Calculated properties

1. reaction Ni(CH2CHCH2)(Cp)* → Ni(CH2CHCH)(Cp)* + H* on Al/Ni-terminated NiAl(110) precovered with 22.4 Ni per nm², surface cell area 0.94 nm²: rev-vdW-DF2 (remark: this method missed its lab check on clean surfaces' barriers; the surface itself rearranges; the layer rearranges into a higher form than its reference, and a lower one may exist; the clean surface was searched harder than the layer; only an estimate, as no saddle converged; it binds differently on the clean surface) transition-state destabilization relative to the clean surface, both energies referenced to the gas (positive = less stable) -2.97 eV
2. SiO2 on Si(110), Si atom (bonded to 1 P at 2.34 Å and 3 Si at 2.35 to 2.40 Å; bonded to the added P; 0.8 Å into the Si from the interface) at a Si dangling bond (backed by two O and one Si) with P in place of the Si (charge 0; 1.5 Å into the amorphous SiO2 from the interface) in a stack: PBEsol ΔSCF on HSE06 geometries (remark: atoms' shifts narrowly missed their lab check; one small model of the interface; the frozen core made Si's shifts 12% too large in test molecules) Si 2p core-level shift relative to the same atom in the defect-free structure 0.06 eV, Si 2p core-level shift in the initial-state approximation, with respect to the same atom in the absence of the defect 0.12 eV, final-state (screening) contribution to the Si 2p binding energy shift relative to the same atom in the defect-free structure -0.06 eV
3. a Si dangling bond (backed by three Si) with added NH2 near the interface of Si2N2O on Si(001), 1.0 Å into the Si from interface 2: r2SCAN meta-GGA (remark: one site in one model; the passivant also bonds to other atoms; its depth differs with its charge; this method missed its lab check) length of the N-H bond, charge 0 1.016 Å, harmonic N–H stretching wavenumber in charge state 0 3471 cm-1, anharmonically corrected N-H stretching frequency, q = 0 3319 cm-1, harmonic N–deuterium stretch wavenumber, q = 0 2536 cm-1, anharmonic stretch wavenumber of the N-D bond, charge 0 2454 cm-1
4. a-In–Ga–Zn–O with cation ratio In:Ga:Zn = 5:1:3, Zn atom (bonded to 4 O; 3.45 Å from the defect) at an O vacancy (charge +2; the missing O was bonded to 2 In and 2 Zn; nearest metals In at 2.1 Å, Zn at 2.2 Å, In at 2.6 Å, Zn at 2.8 Å and In at 3.4 Å): LAK on r²SCAN geometries (remark: such values missed their lab check; a learned potential made the glass) C_Q(⁶⁷Zn) 31.2 MHz